Compound & Space group & System & Theory & Result & experiment \\
\hline
AlMgSc & P6$_3$/mmc, no. 194 & - & r²SCAN & ρ 2.66 g/cm³; cohesive energy 3.40 eV/atom; N(E$_F$) 0.28 per eV per atom & - \\
L21 InZrPd$_2$ & - & non-spin-polarized & r²SCAN & ρ 9.75 g/cm³; cohesive energy 4.82 eV/atom; N(E$_F$) 0.656 per eV per atom & - \\
indium fluoride & R$\bar{3}$c, no. 167 & - & r²SCAN & ρ 4.83 g/cm³; cohesive energy 4.06 eV/atom & density = 4.39 g/cm³ (hexagonal, 298 K), cohesive energy = 4.31 eV per atom (heats of formation) \\
Ni$_3$Co$_3$Fe & P6$_3$/m, no. 176 & - & r²SCAN & ρ 9.05 g/cm³; ΔE vs. competing phases 30 meV/atom; cohesive energy 4.74 eV/atom; N(E$_F$) 0.58 per eV per atom & - \\